Computed values

the reaction (CH3)2NNH2* → N(CH3)2* + NH2* on Ru(0001) precovered with 1.9 (EtCp) per nm², 1.59 nm² cell by harmonic transition-state theory on r2SCAN+rVV10//rev-vdW-DF2 (remark: the same calculation in rev-vdW-DF2 missed its lab check on clean surfaces' barriers; may be too fast, as any rise to the separated fragments isn't counted) => lg(k_fwd/s⁻¹) at 200 °C 10.3, lg(k_fwd/s⁻¹) at 300 °C 10.8, lg(k_fwd/s⁻¹) at 400 °C 11.1